Simulation summary

Q: What does PBE+D3 give for α-quartz O2Si (P3221, trigonal)?
A: The relative energy vs. the C2/c polymorph is -13.19 meV/atom.